At the r²SCAN+SOC level, ordered GaP0.625Sb0.375 (R3) shows a calculated highest occupied to lowest unoccupied eigenvalue gap of 0.000 eV.
At the r²SCAN+rVV10 level, Ni substituting for Cu in CuInTe2 (I-42d) (1 in 10) shows a calculated highest occupied to lowest unoccupied eigenvalue gap of 0.192 eV.
At the LDA level, a P-for-Sb substitution (site 3 of 4) in In3GaAl2Sb6 (Pmm2) (1 of 24 replaced) shows a calculated highest occupied to lowest unoccupied eigenvalue gap of 0.043 eV.
At the GGA-PBEsol level, a Re-for-Cu substitution in chalcopyrite CuBS2 (x_Re = 10%) shows a calculated highest occupied to lowest unoccupied eigenvalue gap of 0.242 eV.
According to HSE06+D3(BJ), a Sc-for-Cu substitution in CuC2N3 (Cmcm) (1 of 6 replaced) (remark: doubtful: the k-points may have missed a band edge, or a crossing of bands) has a calculated highest occupied to lowest unoccupied eigenvalue gap of 0.020 eV.
At the optB88-vdW level, a neutral S interstitial in Sb2STe2 (Cm) (30 atoms per supercell) shows a calculated highest occupied to lowest unoccupied eigenvalue gap of 0.071 eV.
According to LDA, Si substituting for Bi in Bi2Ge3O9 (P63/m) (1 in 4) has a calculated highest occupied to lowest unoccupied eigenvalue gap of 0.907 eV.
At the vdW-DF2 level, Sc substituting for Bi in MgBi2O6 (P42/mnm) (1 in 8) (remark: doubtful: the moment doesn't fit the electron count, so bands are partly filled on this k-mesh) shows a calculated highest occupied to lowest unoccupied eigenvalue gap of 0.000 eV.
According to GGA-PBEsol, Sb substituting for Se (site 2 of 2) in Pb8SSe6Te (Cmmm) (1 in 12) has a calculated highest occupied to lowest unoccupied eigenvalue gap of 0.000 eV.
According to vdW-DF3-opt1, a B-for-Zn substitution in stannite-type Cu2ZnGeS4 (1 of 4 replaced) has a calculated highest occupied to lowest unoccupied eigenvalue gap of 0.000 eV.
At the LDA level, a C-for-S substitution (site 3 of 3) in wurtzite-stannite Cu2HgSiS4 (x_C = 12.5%) shows a calculated highest occupied to lowest unoccupied eigenvalue gap of 0.202 eV.
According to GGA-PBEsol, a Bi-for-Te substitution (3-fold site) in RuFeTe4 (P2/m) (1 of 16 replaced) has a calculated highest occupied to lowest unoccupied eigenvalue gap of 0.000 eV.
According to HSE06, an In-for-Hg substitution (site 2 of 3) in ordered Cd0.25Hg0.75Te (R3m) (1 of 12 replaced) has a calculated highest occupied to lowest unoccupied eigenvalue gap of 0.000 eV.
According to DD-PBE0, a neutral V vacancy in AgVF6 (P42/mcm) (32-atom cell) has a calculated highest occupied to lowest unoccupied eigenvalue gap of 0.453 eV, a net spin magnetisation per cell of 1 Bohr magnetons and a largest local spin magnetic moment μ_spin of 0.283 Bohr magnetons.
According to r²SCAN, a neutral missing Sr atom (12-fold site) in Ruddlesden-Popper Sr3Mn2O7 (48 atoms per supercell) (remark: not the ground state) has a calculated highest occupied to lowest unoccupied eigenvalue gap of 0.000 eV.
According to LDA, a neutral missing As atom (site 1 of 3) in Al6PAs5 (P-4m2) (48 atoms per supercell) has a calculated highest occupied to lowest unoccupied eigenvalue gap of 0.000 eV.